InScSr2S5 (Cmc21) by r2SCAN -> distance to the next valence band 0.04 eV
C20H16N2O (P-1) by r2SCAN+rVV10 -> distance to the next valence band 0.02 eV
TlSbO4 (Cmmm) by r2SCAN -> distance to the next valence band 0.00 eV
C4H10N4S2 (P21/c) by r2SCAN+rVV10 -> distance to the next valence band 0.00 eV
Rb6O2Se (P31m) by r2SCAN+rVV10 -> distance to the next valence band 0.00 eV
PbZnK2 (Cmcm) by r2SCAN -> distance to the next valence band 0.49 eV
C9H12ClN3O3Zn (P-1) by r2SCAN+rVV10 -> distance to the next valence band 0.16 eV
beta-KSiH3 (Pnma) by r2SCAN -> distance to the next valence band 0.00 eV